Computed values

Q: What does PET-OMAD-S (machine-learned potential) give for RhAuMg₂ (space group P4/mmm, #123)?
A: The GH is 35.15 GPa, the VRH-averaged elastic modulus E is 95.17 GPa, the C11 is 175.0 GPa, the C12 is 48.46 GPa, the C13 is 103.7 GPa and the C33 is 114.1 GPa.

Task: estimate the HSE result for AlB₂P₂As (space group I-4m2, #119).
Answer: calculated bandgap 1.35 eV

Task: estimate the SOGGA result for Sc2InBN4 (space group Pm) (remark: without LO-TO splitting).
Answer: maximum zone-center phonon frequency (no LO-TO splitting) 1074 cm⁻¹

Task: estimate the r²SCAN+D3(BJ) result for FeAs₂O (space group Pmc2₁, #26) (-3.6% axial strain in the [100] direction).
Answer: maximum zone-centre phonon frequency ω_max of the modelled cell 576.3 cm⁻¹, maximum local spin moment 3.154 Bohr magnetons, energy difference ΔE with respect to the unstrained lattice 9.948 meV per atom and applied uniaxial stress (σ > 0 for tension) -4.703 GPa